Simulation summary

Compound & Symmetry & Case & Functional & Shortest H-Cu distance [Å] \\
\hline
Cu & No. 225 & substitutional-interstitial Ti-H pair (Ti on the Cu site), 108-site supercell, pair separation 1.87 Å, 3 common host neighbors, H coordinated by 3 Cu & r²SCAN & 1.63 \\